monoclinic HfO$_{2}$, nitrogen–zirconium complex (N$_{O}$–Zr$_{Hf}$), charge +2, spin 1/2, on the O site with 3 Hf at a mean 2.08 Å, about C1 symmetry, nucleus: O with 3 Hf at 2.05 to 2.11 Å, 2.69 Å from the atom with the most spin by DD-PBE0 on HSE06 geometries -> isotropic ¹⁷O hyperfine coupling a -8.91 MHz, axial ¹⁷O hyperfine coupling b (A∥ = a + 2b) -5.08 MHz, quadrupole coupling eQVzz/h of ¹⁷O -0.91 MHz, net spin on the atom (in its Voronoi cell) 0.028 electrons
alpha-Al2O3 (R-3c), Mg on Al's site next to Zn on Al's site, charge 0, spin 1, about C1 symmetry, nucleus: O with 2 Al at 1.84 to 1.94 Å, 1 Zn at 1.93 Å and 1 Mg at 2.06 Å, 2.92 Å from the atom with the most spin by r2SCAN on HSE06 geometries (remark: in a test radical the isotropic part was over 25% off the all-electron value) -> isotropic ¹⁷O hyperfine coupling a -19.5 MHz, axial ¹⁷O hyperfine coupling b (A∥ = a + 2b) -23.3 MHz